Computed values

Compound & Symmetry & Theory & Reflectance (450 nm) [%] & Reflectance (550 nm) [%] & Reflectance (633 nm) [%] & Reflectance (650 nm) [%] \\
\hline
Ba$_{3}$CuAu$_{3}$ & Imm2 & r²SCAN & 40 & 49 & 49 & 50 \\
Zr$_{4}$MoNi & F-43m & r²SCAN & 55 & 55 & 58 & 59 \\
Sc$_{5}$SbTe$_{4}$ & I4/m & r2SCAN+rVV10 & 30 & 24 & 24 & 23 \\
YAu$_{4}$Ga$_{2}$Al & R-3m & r²SCAN & 60 & 63 & 65 & 67 \\
Sc$_{3}$AuO & I4/mcm & r²SCAN & 42 & 42 & 48 & 49 \\
Y$_{5}$PtAg$_{4}$ & P4/mmm & r²SCAN & 33 & 40 & 52 & 56 \\
PdCuGe & C2/m & r²SCAN & 55 & 60 & 62 & 62 \\
Ti$_{2}$Ni$_{3}$Zn$_{2}$ & R-3m & r²SCAN & 48 & 47 & 50 & 52 \\
BaZn$_{2}$Ga$_{2}$ & I4/mmm & r²SCAN & 54 & 54 & 47 & 44 \\
InSb2Se & Cm & r2SCAN+rVV10 & 59 & 55 & 56 & 55 \\
Mg$_{4}$Cu$_{3}$ & P6/mmm & r²SCAN & 77 & 86 & 87 & 87 \\
Zr$_{5}$Ru$_{6}$In & Immm & r²SCAN & 51 & 49 & 51 & 51 \\
NiSnS & Pca2$_{1}$ & r²SCAN & 50 & 54 & 55 & 55 \\
ZrCu$_{7}$Al$_{5}$ & Imm2 & r²SCAN & 54 & 56 & 59 & 60 \\
V$_{7}$Au & Pm-3 & r²SCAN & 58 & 61 & 66 & 67 \\
Gd$_{3}$NiSi$_{2}$ & Pnma & r²SCAN & 44 & 45 & 47 & 47 \\
La3Pd4Ga7 & C2/m & r²SCAN & 55 & 62 & 65 & 65 \\
Ga$_{3}$Al$_{7}$ & C2/m & r²SCAN & 92 & 91 & 90 & 90 \\
Sr2PdPt3In4 & P-4m2 & r²SCAN & 49 & 64 & 64 & 65 \\
V$_{2}$IrSi$_{2}$ & P4/mbm & r²SCAN & 48 & 52 & 52 & 52 \\
BaMg$_{4}$Sn$_{8}$ & I4/mmm & r²SCAN & 73 & 74 & 74 & 74 \\
La$_{2}$C$_{2}$O & C2/c & r²SCAN & 21 & 35 & 45 & 46 \\
LaZn$_{3}$ & R-3m & r²SCAN & 65 & 64 & 65 & 65 \\
ZrZn2Ga & P4/mmm & r²SCAN & 51 & 48 & 41 & 41 \\
La$_{6}$RhPd$_{5}$ & Immm & r²SCAN & 50 & 54 & 51 & 50 \\
Sc2MnGe2 & P4/mbm & r²SCAN & 42 & 41 & 42 & 43 \\
SnSbTe$_{2}$ & P4/mmm & r2SCAN+rVV10 & 75 & 78 & 79 & 79 \\
Ca2PdPt3Si4 & P-4m2 & r²SCAN & 48 & 62 & 64 & 66 \\
La3Ir2Ga4 & C2/m & r²SCAN & 45 & 47 & 56 & 57 \\
Y$_{8}$Rh$_{3}$Pt$_{2}$ & Cmmm & r²SCAN & 37 & 50 & 54 & 55 \\
SrZnAl & Pnma & r²SCAN & 51 & 63 & 60 & 59 \\
Sc$_{3}$P$_{2}$S & P-3m1 & r²SCAN & 35 & 31 & 30 & 29 \\